Computed values

| formula | space group | system | theory | remark | distance between Mo and its nearest neighbor O in the +4 charge state [Å] | displacement of Mo from the lattice site in charge state +4 [Å] | distance between Mo and its nearest neighbor O in the +3 charge state [Å] | displacement of Mo from the lattice site in charge state +3 [Å] | distance between Mo and its nearest neighbor O in the +2 charge state [Å] | displacement of Mo from the lattice site in charge state +2 [Å] |
|---|---|---|---|---|---|---|---|---|---|---|
| rhombohedral barium titanate | R3m, rhombohedral | Mo$_{\mathrm{Ba}}$ | DD-RSH-CAM | this charge state isn't settled | 1.63 | 1.19 | 1.62 | 1.11 | 1.96 | 1.16 |